DFT results

ferroelectric Pca2_1 HfO₂(001) film sandwiched between W(110) electrodes under short-circuit conditions, 8 cation planes thick, bcc W strained to fit the film, abrupt single-domain model, polarization counted from cubic fluorite, with 1/2 O added for each outermost cation at its top interface, polarized toward the top interface, at the interface that the polarization points toward by r²SCAN+rVV10 (remark: not checked against measurements) → distance from the film's outermost cations to the electrode's first plane 2.68 Å, buckling of the electrode's first plane 0.44 Å, Bader charge of the nearer half of the electrode 3.44 e/nm², mean Bader charge of the film's outermost O -1.25 e, greatest height of the film's O beyond its outermost cations 1.32 Å
a shorted capacitor of polar (Pca21) Hf0.5Zr0.5O2 (001) between RuAl(110) electrodes, 8 cation planes thick, ordered alloy, CsCl-type RuAl strained to fit the film, abrupt single-domain model, polarization counted from cubic fluorite, with 1/2 O removed for each outermost cation at its top interface, polarized away from the top interface, at the interface that the polarization points away from by r²SCAN+rVV10 (remark: not checked against measurements) → distance from the film's outermost cations to the electrode's first plane 2.61 Å, buckling of the electrode's first plane 0.31 Å, Bader charge of the nearer half of the electrode -0.15 e/nm², mean Bader charge of the film's outermost O -1.40 e, greatest height of the film's O beyond its outermost cations 1.51 Å
ferroelectric Pca2_1 Hf₀.₅Zr₀.₅O₂(001) film sandwiched between Mo(110) electrodes under short-circuit conditions, 8 cation planes thick, ordered alloy, bcc Mo strained to fit the film, abrupt single-domain model, polarization counted from cubic fluorite, with Sr in place of all the outermost cations and 1 O removed for each outermost cation at its top interface, polarized away from the top interface, at the interface that the polarization points toward by r²SCAN+rVV10 (remark: not checked against measurements; the film reconstructed here) → distance from the film's outermost cations to the electrode's first plane 2.59 Å, buckling of the electrode's first plane 0.30 Å, Bader charge of the nearer half of the electrode 0.58 e/nm², mean Bader charge of the film's outermost O -1.26 e, greatest height of the film's O beyond its outermost cations 1.12 Å
wurtzite-type Al₀.₈₆Sc₀.₁₄N(0001) capacitor with N-terminated VN(111) electrodes at zero bias, t = 8 cation layers, cation-ordered alloy (minority species in zigzag chains), VN (B1) strained to lattice-match the film, abrupt monodomain model, P directed away from this interface by r²SCAN+rVV10 (remark: not checked against measurements; an electrode reconstructed) → distance from the film's outermost cations to the electrode's first plane 3.11 Å, buckling of the electrode's first plane 0.21 Å, Bader charge of the nearer half of the electrode 2.88 e/nm², mean Bader charge of the film's outermost N -2.06 e, greatest height of the film's N beyond its outermost cations 0.70 Å
shorted metal-ferroelectric-metal structure of Pca2_1 Hf₀.₅Zr₀.₅O₂(001) with O-terminated IrO₂(100) as top and bottom electrodes, 8 cation planes thick, ordered alloy, rutile IrO2 strained to fit the film, abrupt single-domain model, polarization counted from cubic fluorite, with 1 O added for each outermost cation at its top interface, polarized away from the top interface, at the interface that the polarization points toward by r²SCAN+rVV10 (remark: not checked against measurements; the film became distorted at an interface; the film reconstructed here) → distance from the film's outermost cations to the electrode's first plane 1.57 Å, buckling of the electrode's first plane 0.50 Å, Bader charge of the nearer half of the electrode -2.01 e/nm², mean Bader charge of the film's outermost O -1.14 e, greatest height of the film's O beyond its outermost cations 1.26 Å
IrAl(001)/PbZr₀.₅Ti₀.₅O₃(001)/IrAl(001) capacitor (P4mm film, Ir-terminated electrodes) under short-circuit boundary conditions, 16 cation planes thick, ending in (Zr,Ti)O2 below and PbO above, ordered alloy, CsCl-type IrAl strained to fit the film, abrupt single-domain model, polarized away from the top interface, at the interface that the polarization points toward by r²SCAN+rVV10 (remark: not checked against measurements; the electrode is strained by up to 5.7%) → distance from the film's outermost cations to the electrode's first plane 1.88 Å, buckling of the electrode's first plane 0.00 Å, Bader charge of the nearer half of the electrode -0.93 e/nm², mean Bader charge of the film's outermost O -1.21 e, greatest height of the film's O beyond its outermost cations -0.31 Å
a shorted capacitor of wurtzite Al0.67Sc0.33N (0001) between Mo(110) electrodes, 8 cation planes thick, ordered alloy with zigzag chains of the rarer cation, bcc Mo strained to fit the film, single domain, with 1/3 F added for each outermost cation at its top interface, polarized away from the top interface, at the interface that the polarization points away from by r²SCAN+rVV10 (remark: not checked against measurements; an interface reacted) → distance from the film's outermost cations to the electrode's first plane 2.62 Å, buckling of the electrode's first plane 0.19 Å, Bader charge of the nearer half of the electrode 4.81 e/nm², mean Bader charge of the film's outermost F -0.89 e, mean Bader charge of the film's outermost N -1.89 e, greatest height of the film's F beyond its outermost cations -0.30 Å
shorted capacitor of polar (Pca21) Hf0.5Zr0.5O2 (001) on Ti-ended TiN(111) and under Ta(110), 8 cation planes thick, ordered alloy, rock-salt TiN and bcc Ta strained to fit the film, abrupt single-domain model, polarization counted from cubic fluorite, polarized away from the top interface, at the interface that the polarization points away from by r²SCAN+rVV10 (remark: not checked against measurements; the film became distorted at an interface) → distance from the film's outermost cations to the electrode's first plane 2.84 Å, buckling of the electrode's first plane 0.23 Å, Bader charge of the nearer half of the electrode 4.69 e/nm², mean Bader charge of the film's outermost O -1.36 e, greatest height of the film's O beyond its outermost cations 1.60 Å